Ni2PdIn4 (R-3m); AM05; density of states within about 0.2 eV of the Fermi level 0.558 states/eV per atom
ε-NbN (P63/mmc), at 3 GPa; hybrid DFT (HSE06); density of states within about 0.2 eV of the Fermi level 0.394 states/eV per atom
GePtS2Te2 (P-3m1), on the lattice of GeSnS2Te2; vdW-DF-C09; density of states within about 0.2 eV of the Fermi level 0.400 states/eV per atom
Nb5Pb (Cmmm); r²SCAN+rVV10; density of states within about 0.2 eV of the Fermi level 0.788 states/eV per atom